We ran PBE on ZnSiN$_2$ (P3m1, no. 156) and found that its electron effective mass m* is 0.21 m0.
When AlBSb2 (R3m) is calculated with r2SCAN, the D$_{calc}$ is 4.902 g cm⁻³, the average nearest-neighbor distance is 2.398 Å, the unit cell dimension a is 4.032 Å, the c lattice constant is 20.31 Å and the mean distance between the Sb site and its first-shell neighbors is 2.455 Å.
We ran PBEsol on ZrTiN$_2$ (P4/mmm, no. 123) (+1% (110) biaxial strain) and found that its average volume per atom is 10.9 A^3/atom.
When In$_3$P$_2$As (Imm2, no. 44) is calculated with MACE-MPA-0 (machine-learned potential), the bulk modulus is 64 GPa.